Computed values

crystal & space group & system & method & result \\
\hline
Sc$_6$TeS$_4$ & C2/m & - & DFT (PBEsol) & D(E) averaged from about 0.4 eV below to about 0.4 eV above E$_F$ 0.572 states/eV per atom; VRH shear modulus G 48.33 GPa; E$_{Hill}$ 122.9 GPa; highest Γ-point phonon frequency of the simulation cell 350.1 cm-1; ν (Hill average) 0.272; v$_L$ (polycrystal) 6.120 km/s \\
NbTi2C3 & P-3m1 & (10-10) surface, 10.7 Å film & DFT (LDA) & theoretical band gap 0.00 eV \\
Bi$_6$Sn$_3$CeLa$_2$ & C2/m & - & DFT (PBEsol) & mass per unit volume 9.868 g/cm3; average nearest-neighbour interatomic distance 3.372 Å; cell parameter a 11.72 Å; b 6.963 Å; cell length c 8.367 Å; β (conventional cell) 91.99 ° \\
GaCu$_8$SiGe & Imm2 & - & hybrid DFT (HSE06) & theoretical band gap 0.00 eV \\
ReVMo$_2$Te$_8$ & Imm2 & - & rev-vdW-DF2 & m$_e$* 0.86 m0 \\
CdSn$_3$Te$_4$ & Cmmm & - & DFT (r2SCAN) & Θ$_D$ (elastic) 196.7 K \\
(0 1 0)-oriented Ru$_2$Si surface & Pnma & 6.0 Å thick film & BEEF-vdW & WF 5.04 eV \\
(0 0 1)-oriented ullmannite-type BiIrTe surface & - & 13.0 Å thick film & HSE12 & theoretical direct band gap 0.897 eV \\